First-principles data

Cu2VS4 (P-42m), +1.6% biaxial strain in the (001) plane; HSE06+D3(BJ); atomic volume: 19.7 Å3/atom
CrSnO2 (P63/mmc), -0.75% biaxial strain in the (11-20) plane; r²SCAN+rVV10; atomic volume: 13.0 Å3/atom